First-principles data

Formula  Space group  Case  Functional  Remark  A_iso(²⁹Si) [MHz]  ²⁹Si anisotropic hyperfine parameter b (with A∥ = a + 2b) [MHz]
4H-SiC  P63mc  B on C's site next to Be on Si's site, 4H polytype, charge 0, spin 1/2, on the hexagonal site of Si and the quasi-cubic site of C, about Cs symmetry, nucleus: Si with 3 C at 1.87 to 1.90 Å and 1 B at 1.93 Å, 1.93 Å from the atom with the most spin  r²SCAN on HSE06 geometries  this charge is never the stable one; probably depends on the cell's size; the isotropic part lacks core polarization  10.2  0.37
beta-Si3N4  P63/m  Ir on Si's site, charge -2, spin 1/2, about C1 symmetry, nucleus: Si with 4 N at 1.63 to 1.77 Å, 3.04 Å from the atom with the most spin  DD-PBE0 on HSE06 geometries  the ground state is unsure; the isotropic part lacks core polarization  -11.7  -1.01